First-principles data

Task: estimate the DFT-r2SCAN result for Y5O4(SeO3)2Cl3 (C2/m).
Answer: Y 4d orbital occupancy per atom 1.2, occupied Y 4d band centre relative to the VBM -2.39 eV, Se 4p orbital occupancy per atom 2.1, occupied Se 4p band centre relative to the VBM -5.22 eV, Cl 3p orbital occupancy per atom 5.5 and occupied Cl 3p band centre relative to the VBM -1.28 eV

Task: estimate the DFT-HSE06 result for Li₂VF₅ (C2/c).
Answer: calculated bandgap energy 3.74 eV

Q: What does r2SCAN+rVV10 shifted to the HSE06 gap give for Y6RhBr10 (P-1)?
A: The refractive index for 589 nm light polarised at an angle of 19° to the a-axis is 1.80, the refractive index at 589 nm at 37° to the c axis is 2.07 and the index of refraction at 589 nm along a principal axis tilted 52° from b is 2.29.

Q: What does DFT-r2SCAN give for Y₅SnS₄ (I4/m)?
A: The reflectivity at 450 nm is 31 %, the reflectivity at 550 nm is 28 %, the reflectivity at 633 nm is 25 % and the reflectivity at 650 nm is 24 %.